HSE06 predicts that an O vacancy with added N near the interface of monoclinic HfO2(001) on amorphous SiO2 (0.6 Å into the amorphous SiO2 from interface 1) (remark: one site in one model; a metastable level; the defect moves or rebonds away from this site; includes a wider rearrangement of the stack; this method missed its lab check) has a (+1/0) charge transition level above the VBM of monoclinic HfO₂ of 3.30 eV.